[r²SCAN+rVV10 and r²SCAN] monoclinic BaAg2SnSe2S2 (space group C2) (remark: signs depend on the cell's orientation): piezoelectric coefficient d34 = 3.6 pC/N, piezoelectric coefficient d36 = -2.0 pC/N